First-principles data

When a gold-for-tantalum substitution (Au_Ta) (site 1 of 2) in 4Hb-tantalum diselenide (6.25% Au-doped) is calculated with rVV10 (remark: doubtful: the cells may differ in a second way, such as a distortion that only some of them made, so their differences needn't come from the stated change), the electronic density of states near the Fermi level (within about 0.4 eV) is 0.577 states/eV per atom.
When HfCo6Si6 (P6/mmm) is calculated with v2-sregTM, the electronic density of states near the Fermi level (within about 0.4 eV) is 0.542 states/eV per atom.